rutile stannic oxide (space group P42/mnm) was studied in DFT (PBEsol), where its unit-cell parameter a equals 4.771 Å, its lattice constant c equals 3.213 Å, its volumetric mass density equals 6.844 g/cm³, its ⟨d_NN⟩ equals 2.066 Å and its shortest interatomic distance equals 2.066 Å. As measured, it has a = 4.737, c = 3.186 Å (rutile, low temperature) and a density of 7 g/cm³ (tetragonal). Fe4SbAs3S4 (space group P1) was studied in PET-OMat-S (machine-learned potential), where its incompressibility equals 152 GPa. A neutral Si-site vacancy (V_Si) (site 4 of 10) in Ge2Si5 (space group P1) (28-atom simulation cell, Ge-rich chemical potentials) was studied in PET-OMat-S (machine-learned potential), where its energy of formation equals 2.8 eV. Within DFT (PBEsol), a neutral Ba vacancy in BaS3 (space group P-421m) (32-atom cell) is found to have an avg. 1NN radial relaxation around the defect (+ outward, − inward) of 0.023 Å and a maximum host-atom displacement of 0.172 Å. Within DFT (PBEsol), As substituting for Ge (site 3 of 7) in Sn5Ge11 (space group Pmm2) (4.55% As) is found to have a unit-cell parameter a of 4.221 Å, a length of lattice vector b of 16.90 Å, a lattice constant c of 5.967 Å, an average distance from the impurity site to the 4 nearest atoms of 2.603 Å and a relative change in volume per atom of 0.816 %. Within HSE06@PBE, a sheet of BN (boron nitride) (space group P-6m2) (layer count 3) is found to have an ionization potential (IP) of 6.6 eV. SiSn (space group Imm2) was studied in hybrid DFT (HSE06), where its theoretical VBM–CBM gap equals 0.3 eV. Within DFT (PBE), the (100) surface of Mn2SiGe (space group P21) (4.6 Å film) is found to have a surface energy of 1.4 J m⁻².